Within r2SCAN+rVV10//rev-vdW-DF2, the reaction CH2C(C)CH2* + O* → CH2C(C)CH* + OH* on Ru(10-15) (remark: not checked against measurements) is found to have a ΔEr (each adsorbed species calculated separately) of 0.99 eV.